DFT results

At the rev-vdW-DF2 level, the ruthenium complex Ru(cyclo-CCHCHCHCH)(C2H5)(CO)2 adsorbed on the (10-11) face of Ru (remark: a ligand is bound by another atom than usual; an adsorbate's ring lies on the surface, and has nearly left its metal; some starts fell apart, so it may be short-lived) shows a d_max(Ru-C) within the adsorbate of 2.39 Å, a Ru-H bond length of the adsorbed species of 1.91 Å and a C-H bond length of the adsorbed species of 1.18 Å.